Calculated properties

With r2SCAN+rVV10, we obtain for lanthanum gallium oxide (La3GaO) (Pm-3m, No. 221) a DOS(E_F) of 0.54 per eV per atom. With r²SCAN, we obtain for Sc12Co6Pt (Im-3) a DOS(E_F) of 0.80 per eV per atom. With r²SCAN, we obtain for AcIrAsO (P4/nmm, No. 129) a DOS(E_F) of 0.30 per eV per atom. Calculations on silver indium molybdate (C2, No. 5) with r²SCAN yield a DOS(E_F) of 0.12 per eV per atom. Calculations on TiSnBi intermetallic (Fddd, No. 70) with r²SCAN yield a DOS(E_F) of 0.55 per eV per atom. With r²SCAN, we obtain for TaCoGa2 intermetallic (P4/mmm, No. 123) a DOS(E_F) of 0.34 per eV per atom. With r²SCAN, we obtain for lanthanum rhodium phosphide (La3Rh7P2) (Cmmm, No. 65) a DOS(E_F) of 0.45 per eV per atom. Calculations on Sr2RhZn5 intermetallic (I4mm, No. 107) with r²SCAN yield a DOS(E_F) of 0.57 per eV per atom. With r²SCAN, we obtain for magnesium iron tungsten nitride (MgFeW2N4) (P21/m, No. 11) a DOS(E_F) of 0.084 per eV per atom. With r²SCAN, we obtain for Y2Ni16Ga intermetallic (R3m, No. 160) a DOS(E_F) of 1.06 per eV per atom. Calculations on CaPdCuAl intermetallic (R3m, No. 160) with r²SCAN yield a DOS(E_F) of 0.48 per eV per atom. Calculations on hafnium nickel germanide (Hf3Ni4Ge4) (Immm, No. 71) with r²SCAN yield a DOS(E_F) of 0.30 per eV per atom.